In the lab, BaO4S (barite, Pnma) shows a bulk modulus of 54.5 GPa (isotropic polycrystal average).
Task: estimate the r²SCAN+rVV10 result for BaO$_4$S (space group P4/nmm, no. 129).
Answer: bulk modulus 66 GPa

Q: What does DFT (r2SCAN) give for Mn$_3$B (manganese boride) (space group Cmcm, no. 63)?
A: The bulk modulus is 112 GPa.

Task: estimate the DFT (r2SCAN) result for Al2(CN2)3 (space group R-3c).
Answer: bulk modulus 113 GPa

Q: What does r²SCAN+U give for Li$_3$Fe$_2$O$_5$ (lithium iron oxide) (space group P$\bar{1}$, no. 2)?
A: The bulk modulus is 123 GPa.

Task: estimate the r²SCAN+rVV10 result for Mg$_3$S$_2$Te (space group Cmc2$_1$, no. 36).
Answer: bulk modulus 52 GPa

Task: estimate the DFT (r2SCAN) result for ZnMoN$_2$ (zinc molybdenum nitride) (space group R3m, no. 160).
Answer: bulk modulus 259 GPa

Q: What does DFT (r2SCAN) give for AlRbSiTe$_4$ (space group I222, no. 23)?
A: The bulk modulus is 12 GPa.

Task: estimate the DFT (r2SCAN) result for the Ti-Co compound TiCo$_8$ (space group I4/mmm, no. 139).
Answer: bulk modulus 195 GPa